First-principles data

* NbSiSe [P4/nmm, no. 129]: r2SCAN formation energy -0.75 eV/atom
* Cu₂In₆O₅Br₅ [Immm, no. 71]: r2SCAN contrast of the reflectance between polarisations at 555 nm 27 points
* CaTi2SnO6 [P21/m]: r2SCAN with the gap of HSE06, with independent particles film's extinction coefficient k at 633 nm 0.01, film's refractive index n at 633 nm 2.72
* BeAl₃₁As₃₂ [P4̄3m, no. 215]: r2SCAN magnetic moment 0.00 μB/atom
* Li₄MgZr₁₅N₂₀ [I4/m, no. 87]: r2SCAN, from the optical spectrum plasma energy of the free electrons 4.75 eV
* SrB₂O₄ [Pbca, no. 61]: r2SCAN energy above competing phases 8 meV/atom
* CaPb₄Te₅ [I4/m, no. 87], temperature: 600, bands: hse06, carriers: holes, doping: 19: strained cells' stresses (r2SCAN+rVV10) longitudinal modulus, as AMSET was given it 79 GPa
* Sn2Se3 [P-3m1]: G0W0@r2SCAN narrowing of the bands at the Fermi level by G0W0 from r2SCAN -3 %, occupied bandwidth by G0W0 from r2SCAN 8.60 eV, quasiparticle weight Z at the Fermi level by G0W0 from r2SCAN 0.70
* Mg₂CoH₆ [P6₃mc, no. 186]: r2SCAN least plasma energy over polarisations 2.77 eV, ratio of the second-greatest to the greatest of the three principal plasma energies 1, share of sunlight that a flat surface absorbs 62 %, transmittance of daylight through a film 200 nm thick 1 %, plasmonic quality −ε1/ε2 at 555 nm 0.00, reflectance at 555 nm 20 %
* rock-salt AlP [Fm3̄m, no. 225], (100) surface plane: r2SCAN work function 4.88 eV
* Cs₃AsTe₃ [P2₁3, no. 198], (210) surface plane: r2SCAN+rVV10 (remark: perhaps lowered by a distortion) surface energy 0.24 J/m2
* CuTa₂O₆ [P2₁/c, no. 14]: r2SCAN+U shear modulus 79 GPa, Young's modulus 209 GPa
* HgAs₂ [I4₁22, no. 98]: HSE06 calculated band gap 0.00 eV
* La₂GaN₃ [Cmc2₁, no. 36]: r2SCAN magnetic moment 0.00 μB/atom
* Li₂Si₂O₅ [Imm2, no. 44]: r2SCAN bulk modulus 73 GPa
* KBa3AgHgBi2 [Pmm2]: HSE06 calculated least direct gap 0.34 eV